Calculated properties

formula	space group	system	theory	remark	result
Sn2Pb2Si4C5Ge3	Pm	-	DFT (LDA)	doubtful: it includes the strain energy of another functional's geometry	energy of mixing from Sn4Si4C5Ge3 and Pb4Si4C5Ge3 in the Pm structure -11.26 meV/atom
Sb2STe2	-	zinc incorporated on the antimony sublattice (5-fold site) in a sheet, 1 out of 12	DFT (r2SCAN)	doubtful	work function 5.47 eV